Computed values

Task: estimate the r2SCAN meta-GGA result for monoclinic Cu8Pt3IrTe7I8 (Cm).
Answer: G 10 GPa and modulus of elasticity in tension 27 GPa

Q: What does r2SCAN+U give for monoclinic FeAl(AsO4)2 (C2)?
A: The G is 19 GPa and the modulus of elasticity in tension is 37 GPa.